Computed values

Compound  Space group  System  Theory  Remark  Result  measured
ordered Ta0.5Nb0.5Sb  Imm2  -  PET-MAD-S 1.6+D3(BJ) (machine-learned potential)  -  polycrystalline shear modulus in the Voigt-Reuss-Hill approximation 55.83 GPa; VRH Young's modulus 145.5 GPa; ν (Hill average) 0.303; longitudinal sound velocity vl (polycrystalline) 4.392 km/s; transverse sound velocity vt of the polycrystalline aggregate 2.335 km/s; Debye temperature ΘD from the average sound velocity 281.7 K  -
BaCaSn2O6  Fm-3m  on the lattice of BaCaTi2O6  PBEsol  -  polycrystalline shear modulus in the Voigt-Reuss-Hill approximation 127.6 GPa; VRH Young's modulus 330.1 GPa; elastic modulus C11 499.6 GPa; elastic modulus C12 150.3 GPa; elastic modulus C44 103.2 GPa  -
VFe2Al  Fm-3m  -  PET-OMat-S (machine-learned potential)  -  polycrystalline shear modulus in the Voigt-Reuss-Hill approximation 133.9 GPa; VRH Young's modulus 332.7 GPa; ν (Hill average) 0.243; longitudinal sound velocity vl (polycrystalline) 7.615 km/s; transverse sound velocity vt of the polycrystalline aggregate 4.439 km/s; Debye temperature ΘD from the average sound velocity 647.9 K  -
NbCuCo2  P4/mmm  -  SevenNet-0 (machine-learned potential)  doubtful: it relaxed to a cell whose proportions differ from the given one's by over 8%  polycrystalline shear modulus in the Voigt-Reuss-Hill approximation 41.27 GPa; VRH Young's modulus 115.5 GPa; elastic modulus C11 214.3 GPa; elastic modulus C12 177.4 GPa; elastic modulus C13 161.3 GPa; elastic modulus C33 293.4 GPa  -
CaYAsS  P4/mmm  -  SevenNet-0 (machine-learned potential)  -  polycrystalline shear modulus in the Voigt-Reuss-Hill approximation 32.98 GPa; VRH Young's modulus 83.57 GPa; elastic modulus C11 104.5 GPa; elastic modulus C12 51.17 GPa; elastic modulus C13 27.25 GPa; elastic modulus C33 118.1 GPa  -
Y2ScGaN4  R3m  -  MACE-MPA-0 (machine-learned potential)  -  polycrystalline shear modulus in the Voigt-Reuss-Hill approximation 81.25 GPa; VRH Young's modulus 210.8 GPa; elastic modulus C11 302.6 GPa; elastic modulus C12 122.3 GPa; elastic modulus C13 93.19 GPa; elastic modulus C33 337.0 GPa  -
Ag2ZrWO6  R-3  -  PET-MAD-S 1.6 (machine-learned potential)  -  polycrystalline shear modulus in the Voigt-Reuss-Hill approximation 71.71 GPa; VRH Young's modulus 188.3 GPa; ν (Hill average) 0.313; longitudinal sound velocity vl (polycrystalline) 5.775 km/s; transverse sound velocity vt of the polycrystalline aggregate 3.011 km/s; Debye temperature ΘD from the average sound velocity 434.3 K  -
WP  I41md  on the lattice of TaP  PET-OMAD-S (machine-learned potential)  doubtful: differences from other cells or methods may come from unequal k-meshes, smearings or other settings  polycrystalline shear modulus in the Voigt-Reuss-Hill approximation 77.38 GPa; VRH Young's modulus 201.7 GPa; elastic modulus C11 254.9 GPa; elastic modulus C12 144.0 GPa; elastic modulus C13 125.9 GPa; elastic modulus C33 239.4 GPa  -
PbSnS2  P4/mmm  -  PW91  doubtful  polycrystalline shear modulus in the Voigt-Reuss-Hill approximation 31.32 GPa; VRH Young's modulus 79.14 GPa; elastic modulus C11 95.16 GPa; elastic modulus C12 54.57 GPa; elastic modulus C13 17.10 GPa; elastic modulus C33 134.2 GPa  -
2H-WTe2  -  -  optB88-vdW  -  polycrystalline shear modulus in the Voigt-Reuss-Hill approximation 26.47 GPa; VRH Young's modulus 64.18 GPa; elastic modulus C11 124.1 GPa; elastic modulus C12 28.57 GPa; elastic modulus C13 10.64 GPa  WTe2 (Pmn21): Young's modulus 149.1 GPa (monolayer)
CoCu3  R-3m  -  PET-OMat-S (machine-learned potential)  -  polycrystalline shear modulus in the Voigt-Reuss-Hill approximation 58.77 GPa; VRH Young's modulus 156.3 GPa; elastic modulus C11 261.8 GPa; elastic modulus C12 119.2 GPa; elastic modulus C13 87.98 GPa; elastic modulus C33 265.0 GPa  -
NbTi2Si2Ge  P2/m  -  PET-MAD-S 1.6 (machine-learned potential)  -  polycrystalline shear modulus in the Voigt-Reuss-Hill approximation 50.54 GPa; VRH Young's modulus 133.7 GPa; ν (Hill average) 0.323; longitudinal sound velocity vl (polycrystalline) 5.840 km/s; transverse sound velocity vt of the polycrystalline aggregate 2.987 km/s; Debye temperature ΘD from the average sound velocity 399.5 K  -
ordered Mg0.5Hg0.5Te  P3m1  -  r²SCAN+D4  -  polycrystalline shear modulus in the Voigt-Reuss-Hill approximation 13.05 GPa; VRH Young's modulus 35.31 GPa; elastic modulus C11 59.45 GPa; elastic modulus C12 34.60 GPa; elastic modulus C13 26.24 GPa  -
RuNi3SiGe3  Pm  -  MACE-MPA-0 (machine-learned potential)  -  polycrystalline shear modulus in the Voigt-Reuss-Hill approximation 61.38 GPa; VRH Young's modulus 160.8 GPa; ν (Hill average) 0.310; longitudinal sound velocity vl (polycrystalline) 5.306 km/s; transverse sound velocity vt of the polycrystalline aggregate 2.784 km/s; Debye temperature ΘD from the average sound velocity 387.3 K  -
PbSrSn2O6  P4/mmm  -  r2SCAN  -  polycrystalline shear modulus in the Voigt-Reuss-Hill approximation 97.12 GPa; VRH Young's modulus 244.5 GPa; relative energy E_rel (reference: I-42m structure) 26.96 meV/atom  -
NiLiSe2S2  P2/m  -  PET-OMat-S (machine-learned potential)  -  polycrystalline shear modulus in the Voigt-Reuss-Hill approximation 18.89 GPa; VRH Young's modulus 50.49 GPa  -
GeHf5N8  Pm  -  PBEsol  -  polycrystalline shear modulus in the Voigt-Reuss-Hill approximation 44.87 GPa; VRH Young's modulus 121.0 GPa; ν (Hill average) 0.348; longitudinal sound velocity vl (polycrystalline) 4.754 km/s; transverse sound velocity vt of the polycrystalline aggregate 2.296 km/s  -
Cd3Zn3S5Se  P3m1  -  Stillinger-Weber (force field)  -  polycrystalline shear modulus in the Voigt-Reuss-Hill approximation 36.87 GPa; VRH Young's modulus 95.17 GPa; elastic modulus C11 129.7 GPa; elastic modulus C12 51.19 GPa; elastic modulus C13 47.14 GPa; elastic modulus C33 132.1 GPa  -
IrMn  P4/mmm  -  SevenNet-0 (machine-learned potential)  not the ground state  polycrystalline shear modulus in the Voigt-Reuss-Hill approximation 83.22 GPa; VRH Young's modulus 221.0 GPa; elastic modulus C11 388.4 GPa; elastic modulus C12 68.16 GPa; elastic modulus C13 163.8 GPa; elastic modulus C33 372.4 GPa  -
LaYLu2O6  P-3m1  -  MACE-MPA-0 (machine-learned potential)  -  polycrystalline shear modulus in the Voigt-Reuss-Hill approximation 58.73 GPa; VRH Young's modulus 154.4 GPa; elastic modulus C11 231.4 GPa; elastic modulus C12 128.0 GPa; elastic modulus C13 84.53 GPa; elastic modulus C33 205.3 GPa  -
zinc-blende ZnS  F-43m  -  PBE+D3(BJ)  -  polycrystalline shear modulus in the Voigt-Reuss-Hill approximation 33.02 GPa; VRH Young's modulus 86.56 GPa; elastic modulus C11 102.5 GPa; elastic modulus C12 63.07 GPa; elastic modulus C44 46.64 GPa  shear modulus 33 GPa (cubic, polycrystal, 293 K), Young's modulus 75 GPa (zincblende), C11 104.62 GPa (cubic, single crystal, 298 K, constant E), C12 65.3 GPa (cubic, 293 K), C44 46.13 GPa (sphalerite, 298 K)
VGeGa  Fdd2  -  SevenNet-l3i5 (machine-learned potential)  -  polycrystalline shear modulus in the Voigt-Reuss-Hill approximation 55.63 GPa; VRH Young's modulus 148.8 GPa; ν (Hill average) 0.337; longitudinal sound velocity vl (polycrystalline) 5.580 km/s; transverse sound velocity vt of the polycrystalline aggregate 2.767 km/s; Debye temperature ΘD from the average sound velocity 377.2 K  -
Zn2TiSnO6  C2/m  -  rigid-ion Morse (force field)  -  polycrystalline shear modulus in the Voigt-Reuss-Hill approximation 80.80 GPa; VRH Young's modulus 205.0 GPa  -
ThIr2  Fd-3m  -  SevenNet-0 (machine-learned potential)  -  polycrystalline shear modulus in the Voigt-Reuss-Hill approximation 27.67 GPa; VRH Young's modulus 79.42 GPa; elastic modulus C11 223.2 GPa; elastic modulus C12 195.4 GPa; elastic modulus C44 43.77 GPa; ν (Hill average) 0.435  -
Te3MoO12  Im-3m  -  MACE-MPA-0 (machine-learned potential)  -  polycrystalline shear modulus in the Voigt-Reuss-Hill approximation 97.31 GPa; VRH Young's modulus 242.1 GPa; ν (Hill average) 0.244; longitudinal sound velocity vl (polycrystalline) 7.589 km/s; transverse sound velocity vt of the polycrystalline aggregate 4.415 km/s; Debye temperature ΘD from the average sound velocity 605.9 K  -
In3P2As  Cm  -  GFN1-xTB (tight binding)  -  polycrystalline shear modulus in the Voigt-Reuss-Hill approximation 21.21 GPa; VRH Young's modulus 57.14 GPa  -
PdNiSi2  Pm  -  MACE-MPA-0 (machine-learned potential)  -  polycrystalline shear modulus in the Voigt-Reuss-Hill approximation 65.03 GPa; VRH Young's modulus 170.8 GPa; ν (Hill average) 0.314; longitudinal sound velocity vl (polycrystalline) 5.916 km/s; transverse sound velocity vt of the polycrystalline aggregate 3.083 km/s; Debye temperature ΘD from the average sound velocity 432.1 K  -
Ni5Li4Ga  P4/m  -  PET-OMat-S (machine-learned potential)  -  polycrystalline shear modulus in the Voigt-Reuss-Hill approximation 36.07 GPa; VRH Young's modulus 94.97 GPa; elastic modulus C11 141.0 GPa; elastic modulus C12 43.13 GPa; elastic modulus C13 78.91 GPa; elastic modulus C33 93.96 GPa  -
vacancy-ordered double perovskite Cs2HfCl6  -  -  MACE-MPA-0 (machine-learned potential)  -  polycrystalline shear modulus in the Voigt-Reuss-Hill approximation 3.72 GPa; VRH Young's modulus 9.34 GPa; elastic modulus C11 10.61 GPa; elastic modulus C12 4.27 GPa; elastic modulus C44 4.14 GPa; ν (Hill average) 0.256  -
CuZnO2  F-43m  -  SevenNet-0 (machine-learned potential)  -  polycrystalline shear modulus in the Voigt-Reuss-Hill approximation 23.36 GPa; VRH Young's modulus 66.06 GPa; highest zone-center phonon frequency of the computed cell 487.6 cm-1; relative energy vs. P-4m2 ordering -8.754 meV/atom  -
ZrTaC2  P4/mmm  -  MACE-MPA-0 (machine-learned potential)  -  polycrystalline shear modulus in the Voigt-Reuss-Hill approximation 218.6 GPa; VRH Young's modulus 536.7 GPa; elastic modulus C11 613.1 GPa; elastic modulus C12 219.6 GPa; elastic modulus C13 160.4 GPa; elastic modulus C33 650.7 GPa  -
Pb3CdSeTe3  Pmmm  -  PBEsol  doubtful  polycrystalline shear modulus in the Voigt-Reuss-Hill approximation 23.59 GPa; VRH Young's modulus 60.95 GPa; ν (Hill average) 0.292; longitudinal sound velocity vl (polycrystalline) 3.143 km/s; transverse sound velocity vt of the polycrystalline aggregate 1.704 km/s; Debye temperature ΘD from the average sound velocity 181.1 K  -